A complex of a substitutional F impurity at the O site and a substitutional Al impurity at the Hf site in m-hafnium(IV) oxide (charge +1, spin 1/2, on the O site with 3 Hf at a mean 2.08 Å, about C1 symmetry, nucleus: Hf with 7 O at 2.02 to 2.28 Å, 2.12 Å from the atom with the most spin) was studied in PBEsol on HSE06 geometries (remark: a lower, rearranged state exists; the isotropic part lacks core polarization), where its Hf-177 isotropic HFCC equals -16.0 MHz and its dipolar ¹⁷⁷Hf hyperfine coupling constant T (A∥ = a_iso + 2T) equals -0.79 MHz.